Simulation summary

| crystal | space group | case | theory | remark | result |
|---|---|---|---|---|---|
| Ru₂Si | Pnma | free-standing 0.79 nm diameter [010] nanowire, 15-atom Ru₁₀Si₅ repeat unit | PBEsol on rescaled r2SCAN geometries | functionals differ widely on its moments | largest atomic magnetic moment 0.70 μB; lowest atomic magnetic moment (negative if opposed to the largest) -0.02 μB; net sum of the atomic magnetic moments (per 15-atom cell) 2.68 μB |
| ditungsten nitride (W₂N) | I4₁/amd | free-standing 0.59 nm diameter [001] nanowire, 18-atom W₁₂N₆ repeat unit | PBEsol on rescaled r2SCAN geometries | functionals differ widely on its moments | largest atomic magnetic moment 0.00 μB |
| niobium phosphide (NbP) | I4₁md | free-standing 0.66 nm thick (112) film, thickness: 6 atomic layers, termination: asymmetric (Nb on top), adsorbate: N (ordered, top side only), coverage: 3.4 atoms/nm² | PBEsol on rescaled r2SCAN geometries | functionals differ widely on its moments | largest atomic magnetic moment 0.00 μB |
| molybdenum (Mo) | Im3̄m | cleavage through a sheet of Cd on Mo sites in the (100) plane, 1 Cd per 4 primitive in-plane unit cells (planar density 2.52 × 10¹⁴ cm⁻²), electrically neutral cell, fracture plane between layers initially 1.58 Å apart | r2SCAN | r2SCAN probably overstates the clean faces' magnetism | largest atomic magnetic moment (at a rigid opening of 2.2 Å) 0.98 μB; largest atomic magnetic moment (rigidly separated, far apart) 1.06 μB |
| titanium disilicide (TiSi₂) | Cmcm | free-standing 0.95 nm diameter [001] nanowire, 18-atom Ti₆Si₁₂ repeat unit | RPBE on rescaled r2SCAN geometries | its moments gain little, and may vanish with more k-points | largest atomic magnetic moment 0.00 μB |
| Co | P63/mmc | free-standing 1.19 nm thick (0001) film, 6 atomic layers, with 9.6 Cl atoms/nm² adsorbed in an ordered layer on the top face | RPBE on rescaled PBEsol geometries | - | largest atomic magnetic moment 1.76 μB; lowest atomic magnetic moment (negative if opposed to the largest) 0.06 μB; net sum of the atomic magnetic moments (per 13-atom cell) 20.35 μB |
| germanium (Ge) | Fd3̄m | cleavage through a sheet of Si on Ge sites in the (100) plane, 1 Si per 4 primitive in-plane unit cells (planar density 1.55 × 10¹⁴ cm⁻²), electrically neutral cell, fracture plane between layers initially 1.42 Å apart | r2SCAN | - | largest atomic magnetic moment (rigidly separated, far apart) 0.09 μB |
| hafnium nitride (HfN) | Fm3̄m | free-standing 1.17 nm thick (111) film, 9-layer slab, Hf-terminated on both sides | RPBE on rescaled r2SCAN geometries | functionals differ widely on its moments | largest atomic magnetic moment 0.32 μB; lowest atomic magnetic moment (negative if opposed to the largest) -0.02 μB; net sum of the atomic magnetic moments (per 9-atom cell) 0.64 μB |
| NbAs | I41md | free-standing 1.81 nm thick (112) film, 16 atomic layers, unlike faces with the top one Nb-terminated | PBEsol on rescaled r2SCAN geometries | functionals differ widely on its moments | largest atomic magnetic moment 0.12 μB; lowest atomic magnetic moment (negative if opposed to the largest) -0.01 μB; net sum of the atomic magnetic moments (per 32-atom cell) 0.22 μB |